Calculations on amorphous aluminum hafnium yttrium oxide (Hf/(Al+Hf+Y) = 0.33, Y/(Al+Hf+Y) = 0.29) with r2SCAN+rVV10 (remark: a learned potential made the glass) yield a density (d) of 6.079 g cm⁻³, a Young's modulus E of 130 GPa, a mean number of nearest neighbours around a cation of 5.68, a mean bond length of 2.084 Å and a formation energy E<sub>f</sub> of -3.59 eV/atom.
Calculations on amorphous zinc indium germanium gallium oxide (In/(Zn+In+Ge+Ga) = 0.26, Ge/(Zn+In+Ge+Ga) = 0.16, Ga/(Zn+In+Ge+Ga) = 0.12) with r2SCAN+rVV10 (remark: a learned potential made the glass) yield a density (d) of 5.846 g cm⁻³, a Young's modulus E of 101 GPa, a mean number of nearest neighbours around a cation of 4.72, a mean bond length of 2.007 Å and a formation energy E<sub>f</sub> of -1.73 eV/atom.
With r²SCAN, we obtain for amorphous LaHfON (22.8 at.% La, 18.6 at.% Hf, 32.8 at.% O and 25.8 at.% N) (remark: a learned potential made the glass) a DC dielectric constant of 23.7.
With r2SCAN with HSE06's shift, we obtain for amorphous aluminum zinc indium oxide (Zn/(Al+Zn+In) = 0.35, In/(Al+Zn+In) = 0.3) (remark: a learned potential made the glass) a n at 633 nm of 1.907.
Calculations on amorphous Sn50Ge30Zn20 oxide with r²SCAN (remark: a learned potential made the glass) yield a DC dielectric constant of 12.8.
With r²SCAN, we obtain for amorphous SiTaYON (15.6 at.% Si, 14.4 at.% Ta, 1.9 at.% Y, 64 at.% O and 4.1 at.% N) (remark: a learned potential made the glass) a calculated bandgap energy with band tails included of 3.46 eV.
Calculations on amorphous indium tin gallium aluminum oxide (Sn/(In+Sn+Ga+Al) = 0.3, Ga/(In+Sn+Ga+Al) = 0.15, Al/(In+Sn+Ga+Al) = 0.1) with r2SCAN+rVV10 (remark: a learned potential made the glass) yield a density (d) of 6.301 g cm⁻³, a Young's modulus E of 118 GPa, a mean number of nearest neighbours around a cation of 5.50, a mean bond length of 2.070 Å and a formation energy E<sub>f</sub> of -1.93 eV/atom.
With r2SCAN with HSE06's shift, we obtain for amorphous Se-Sb-Si-Ge (22 at.% Sb, 19 at.% Si and 12 at.% Ge, balance Se) (remark: a learned potential made the glass; this method failed a lab check: Tauc gap, between like materials) a calculated Tauc bandgap E<sub>g</sub> of 1.11 eV.
With r2SCAN with HSE06's shift, we obtain for amorphous silicon germanium phosphorus oxide (Ge/(Si+Ge+P) = 0.26, P/(Si+Ge+P) = 0.06) (remark: a learned potential made the glass) a calculated Tauc bandgap E<sub>g</sub> of 5.85 eV and a n at 633 nm of 1.515.
Calculations on amorphous silicon strontium aluminum oxide (Sr/(Si+Sr+Al) = 0.29, Al/(Si+Sr+Al) = 0.07) with r2SCAN with HSE06's shift (remark: a learned potential made the glass) yield a calculated Tauc bandgap E<sub>g</sub> of 6.47 eV and a n at 633 nm of 1.575.
Calculations on amorphous As-Te-Ge (37 at.% Te and 21 at.% Ge, balance As) with r2SCAN with HSE06's shift (remark: a learned potential made the glass; this method failed a lab check: Tauc gap, between like materials) yield a calculated Tauc bandgap E<sub>g</sub> of 0.730 eV.
With r2SCAN+rVV10, we obtain for amorphous (Zr<sub>0.79</sub>Hf<sub>0.21</sub>)O<sub>2</sub> (remark: a learned potential made the glass) a density (d) of 6.322 g cm⁻³, a Young's modulus E of 140 GPa, a mean number of nearest neighbours around a cation of 6.56, a mean bond length of 2.124 Å and a formation energy E<sub>f</sub> of -3.67 eV/atom.